[PET-MAD-S 1.6 (machine-learned potential)] Ta5Au (C2/m): incompressibility = 167 GPa
[PET-OMat-S (machine-learned potential)] Cs3K2AuSb2 (R-3m): incompressibility = 14 GPa